Computed values

compound, space group, functional, remark, result
scandium(II) iodide (ScI2), P-3m1, r2SCAN+rVV10, the magnetic order is undecided, magnetization M 0.00 μB/atom
K2HfB2O6, P-3m1, r2SCAN, -, heat of formation -2.83 eV/atom